{"compound": "amorphous Zn2SiO4", "system": "reaction Zn-O + HCl → Zn-Cl + H-O of one molecule with one Zn-O bond, at one 1.95 Å bond picked as typical, with the attacked Zn bonded to 4 O, and the leaving O to 1 Si and 2 Zn at angles of 109° and 135° to the bond", "method": "PBE0-D3(BJ) on r2SCAN+rVV10 geometries", "remark": "a learned potential made the glass", "calculated supercell bandgap at the Γ point prior to insertion of the molecule [eV]": 4.85}